DFT results

formula; space group; case; theory; result
hexagonal FrPbCO3F; P-6m2; neutral interstitial fluorine, 28-atom simulation cell; hybrid DFT (HSE06); calculated E_gap (HOMO-LUMO) 0.000 eV
Sc10Sb3As5Se2; Pm; -; DFT (r2SCAN); "DOS within ~0.4 eV of E_F 0.280 states/eV per atom; ΔE_mix vs. I4/m Sc5Sb4Se and I4/m Sc5As4Se 27.28 meV per atom"
tetragonal HfPdCu; P4/nmm; -; hybrid DFT (HSE06); DOS within ~0.4 eV of E_F 0.263 states/eV per atom
orthorhombic La2PtAuZn4; Amm2; -; r²SCAN+rVV10; DOS within ~0.4 eV of E_F 0.538 states/eV per atom